First-principles data

Task: estimate the r2SCAN result for Bi4Ti3O12 [I-43d].
Answer: formation energy per atom -2.26 eV/atom

Q: What does r2SCAN+rVV10 give for dicesium oxalate (Cs2C2O4) [Pbam]?
A: The energy relative to competing phases is 32 meV per atom.

Task: estimate the HSE06+D3 result for Mg3OsI8 [P63mc].
Answer: atomic volume 30.7 Å³ per atom

Task: estimate the r2SCAN result for a (331) slab of Ta2NbRu [Fm-3m].
Answer: work function Φ 4.07 eV